DFT results

Task: estimate the rev-vdW-DF2 on r2SCAN+rVV10 geometries result for one CO2 molecule in Si27C18O45H54 model of porous organosilicate glass (SiCOH) with two methyls for every three silicon atoms (bottleneck of one cell, d(center–nearest atom) = 2.5 Å in the unperturbed host, guest–host d_min = 2.64 Å for O···H) (remark: not checked against measurements; the glass is a bond-switching model; one of the path's saddles is unconfirmed, so the barrier may be too low).
Answer: permeation barrier (highest point on the lowest-barrier path through the glass, relative to the free gas) -0.23 eV and diffusion activation energy E_D (maximum along the most favourable pathway through the glass, measured from the most stable site) 0.11 eV

Task: estimate the r2SCAN+rVV10 result for one H2 molecule in glassy SiO2 (at one supercell's bottleneck, ringed by 6 Si and 6 O atoms and centred 2.3 Å from the nearest atom of the empty host, with a closest H–O contact of 2.42 Å) (remark: not checked against measurements; a learned potential made the glass).
Answer: permeation barrier (highest point on the lowest-barrier path through the glass, relative to the free gas) 0.24 eV, diffusion activation energy E_D (maximum along the most favourable pathway through the glass, measured from the most stable site) 0.38 eV and ZPVE contribution to the permeation energy barrier 0.12 eV

Task: estimate the PBE0-D3(BJ) on r2SCAN+rVV10 geometries result for one CO2 molecule in amorphous Si40C44H60 (SiC:H, [H] = 42 at.%) (remark: not checked against measurements; the glass is a bond-switching model; for the intact gas, which may also react with the glass; in some cells the barrier is only a lower bound for its path).
Answer: median permeation activation energy E_P (5 cells, maximum along the most favorable pathway through the glass, measured from the free gas) 1.64 eV and median of E_TS − E_min for diffusion over 5 cells (TS: highest point of the easiest path through the glass, min: lowest-energy site) 1.54 eV

Q: What does rev-vdW-DF2 on r2SCAN+rVV10 geometries give for one Xe atom in hydrogenated amorphous silicon carbonitride (SiCN:H) with 21% H (modelled as Si46N32C26H28) (at one cell's bottleneck, in a ring of 9 Si, 4 C and 5 N atoms, centred 1.3 Å from the nearest atom of the undisturbed glass, closest contact Xe to H 2.36 Å) (remark: not checked against measurements; the glass is a bond-switching model)?
A: The permeation barrier (highest point on the lowest-barrier path through the glass, relative to the free gas) is 4.77 eV and the diffusion activation energy E_D (maximum along the most favourable pathway through the glass, measured from the most stable site) is 3.77 eV.

Task: estimate the r2SCAN+rVV10 result for one Xe atom in organosilicate glass (SiCOH) with CH2 as a quarter of its bridges (modelled as Si32C16O48H32) (at one cell's bottleneck, in a ring of 8 Si, 1 C and 7 O atoms, centred 1.81 Å from the nearest atom of the undisturbed glass, closest contact Xe to H 2.71 Å) (remark: not checked against measurements; the glass is a bond-switching model).
Answer: permeation barrier (highest point on the lowest-barrier path through the glass, relative to the free gas) 1.18 eV, diffusion activation energy E_D (maximum along the most favourable pathway through the glass, measured from the most stable site) 1.50 eV and ZPVE contribution to the permeation energy barrier 0.01 eV

Task: estimate the PBE0-D3(BJ) on r2SCAN+rVV10 geometries result for one Ar atom in a-SiBCN (8 at.% H, Si28B24N54C8H10 supercell) (one cell's bottleneck, ring composition 4 Si, 3 B, 7 N, center 1.73 Å from the nearest unperturbed host atom, shortest guest–host distance 2.07 Å (Ar–H)) (remark: not checked against measurements; the glass is a bond-switching model).
Answer: permeation barrier (highest point on the lowest-barrier path through the glass, relative to the free gas) 4.19 eV and diffusion activation energy E_D (maximum along the most favourable pathway through the glass, measured from the most stable site) 4.30 eV

Q: What does PBE0-D3(BJ) on r2SCAN+rVV10 geometries give for one CH4 molecule in hydrogenated amorphous silicon carbonitride (SiCN:H) with 39% H (modelled as Si36N22C28H54) (at one cell's bottleneck, centred 1.97 Å from the nearest atom of the undisturbed glass, closest contact H to H 1.91 Å) (remark: not checked against measurements; the glass is a bond-switching model; one of the path's saddles is unconfirmed, so the barrier may be too low)?
A: The permeation barrier (highest point on the lowest-barrier path through the glass, relative to the free gas) is 0.52 eV and the diffusion activation energy E_D (maximum along the most favourable pathway through the glass, measured from the most stable site) is 0.77 eV.

Task: estimate the r2SCAN on r2SCAN+rVV10 geometries result for one Xe atom in amorphous silicon oxycarbide with 9% C and no H (modelled as Si42C10O64) (at one cell's bottleneck, in a ring of 12 Si, 1 C and 11 O atoms, centred 2.75 Å from the nearest atom of the undisturbed glass, closest contact Xe to O 2.95 Å) (remark: not checked against measurements; the glass is a bond-switching model; the top is approximate, as no saddle converged).
Answer: permeation barrier (highest point on the lowest-barrier path through the glass, relative to the free gas) 0.65 eV and diffusion activation energy E_D (maximum along the most favourable pathway through the glass, measured from the most stable site) 0.72 eV

Q: What does r2SCAN+rVV10 give for one Ne atom in organosilicate glass (SiCOH) with one methyl group to three Si (modelled as Si30C10O55H30) (at one cell's bottleneck, in a ring of 13 Si and 13 O atoms, centred 1.55 Å from the nearest atom of the undisturbed glass, closest contact Ne to H 2.25 Å) (remark: not checked against measurements; the glass is a bond-switching model)?
A: The permeation barrier (highest point on the lowest-barrier path through the glass, relative to the free gas) is 0.16 eV, the diffusion activation energy E_D (maximum along the most favourable pathway through the glass, measured from the most stable site) is 0.31 eV and the ZPVE contribution to the permeation energy barrier is 0.02 eV.

Q: What does r2SCAN on r2SCAN+rVV10 geometries give for one Ar atom in amorphous SiO2 with one OH group to six Si (modelled as Si36O75H6) (at one cell's bottleneck, centred 0.73 Å from the nearest atom of the undisturbed glass, closest contact Ar to H 2.52 Å) (remark: not checked against measurements; the glass is a bond-switching model)?
A: The permeation barrier (highest point on the lowest-barrier path through the glass, relative to the free gas) is 1.15 eV and the diffusion activation energy E_D (maximum along the most favourable pathway through the glass, measured from the most stable site) is 1.19 eV.

Task: estimate the r2SCAN+rVV10 result for one N2 molecule in hydrogenated a-C containing 36 atom % H (C96H54 supercell) (bottleneck of one cell, d(center–nearest atom) = 1.81 Å in the unperturbed host, guest–host d_min = 1.89 Å for N···H) (remark: not checked against measurements; the glass is a bond-switching model; for the intact gas, which may also react with the glass).
Answer: permeation barrier (highest point on the lowest-barrier path through the glass, relative to the free gas) 1.20 eV, diffusion activation energy E_D (maximum along the most favourable pathway through the glass, measured from the most stable site) 1.53 eV and ZPVE contribution to the permeation energy barrier 0.06 eV

Q: What does r2SCAN on r2SCAN+rVV10 geometries give for one H2 molecule in PSG with a 1:8 P:Si atomic ratio (modeled as Si32P4O74) (remark: not checked against measurements; the glass is a bond-switching model)?
A: The median permeation activation energy E_P (5 cells, maximum along the most favorable pathway through the glass, measured from the free gas) is 0.44 eV and the median of E_TS − E_min for diffusion over 5 cells (TS: highest point of the easiest path through the glass, min: lowest-energy site) is 0.48 eV.

Task: estimate the PBE0-D3(BJ) on r2SCAN+rVV10 geometries result for one H2O molecule in hydrogenated amorphous silicon nitride (SiN:H) with 20% H (modelled as Si44N62H26) (at one cell's bottleneck, in a ring of 9 Si and 9 N atoms, centred 1.7 Å from the nearest atom of the undisturbed glass, closest contact H to H 1.36 Å) (remark: not checked against measurements; the glass is a bond-switching model; for the intact gas, which may also react with the glass).
Answer: permeation barrier (highest point on the lowest-barrier path through the glass, relative to the free gas) 0.22 eV and diffusion activation energy E_D (maximum along the most favourable pathway through the glass, measured from the most stable site) 0.88 eV

Task: estimate the r2SCAN+rVV10 result for one HF molecule in amorphous BN with sp² bonding (remark: not checked against measurements; the glass is a bond-switching model; for the intact gas, which may also react with the glass; may be too low, as a cell with no path isn't counted; in some cells the gas reacts beyond the saddle).
Answer: median permeation activation energy E_P (2 cells, maximum along the most favorable pathway through the glass, measured from the free gas) 1.17 eV, zero-point-corrected permeation barrier (maximum along the most favorable pathway through the glass, referenced to the isolated gas-phase species, median of 2 simulation cells) 1.23 eV, median of E_TS − E_min for diffusion over 2 cells (TS: highest point of the easiest path through the glass, min: lowest-energy site) 1.81 eV and E_diff incl. ZPE (top of easiest path through the glass vs. lowest site, median of 2 cells) 1.81 eV

Task: estimate the r2SCAN+rVV10 result for one Xe atom in amorphous SiOCN with 11% H (modelled as Si40O40N18C10H14) (at one cell's bottleneck, in a ring of 7 Si, 2 N and 5 O atoms, centred 1.79 Å from the nearest atom of the undisturbed glass, closest contact Xe to O 2.66 Å) (remark: not checked against measurements; the glass is a bond-switching model).
Answer: permeation barrier (highest point on the lowest-barrier path through the glass, relative to the free gas) 4.71 eV, diffusion activation energy E_D (maximum along the most favourable pathway through the glass, measured from the most stable site) 5.16 eV and ZPVE contribution to the permeation energy barrier 0.02 eV

Task: estimate the PBE0-D3(BJ) on r2SCAN+rVV10 geometries result for one CO2 molecule in BPSG oxide with atomic ratios B/Si = 3/14 and P/Si = 2/14 (simulation cell Si28B6P4O75) (at one cell's bottleneck, in a ring of 5 Si, 1 B, 1 P and 7 O atoms, centred 2.19 Å from the nearest atom of the undisturbed glass, closest contact O to B 2.41 Å) (remark: not checked against measurements; the glass is a bond-switching model).
Answer: permeation barrier (highest point on the lowest-barrier path through the glass, relative to the free gas) 0.64 eV and diffusion activation energy E_D (maximum along the most favourable pathway through the glass, measured from the most stable site) 1.03 eV

Q: What does PBE0-D3(BJ) on r2SCAN+rVV10 geometries give for one HCl molecule in hydrogenated amorphous silicon, with 10% H (modelled as H12Si108) (at one cell's bottleneck, in a ring of 16 Si atoms, centred 1.29 Å from the nearest atom of the undisturbed glass, closest contact H to H 1.34 Å) (remark: not checked against measurements; a learned potential made the glass; for the intact gas, which may also react with the glass)?
A: The permeation barrier (highest point on the lowest-barrier path through the glass, relative to the free gas) is 1.67 eV and the diffusion activation energy E_D (maximum along the most favourable pathway through the glass, measured from the most stable site) is 1.74 eV.